First-principles data

r2SCAN meta-GGA run on Ba4Hf2ZrPbO12 [I4/mmm] (remark: doubtful: the cell and its end members may not have kept one structure) finished: mixing enthalpy with respect to P4/mmm Ba2HfPbO6 and P4/mmm Ba2HfZrO6 = -6.889 meV/atom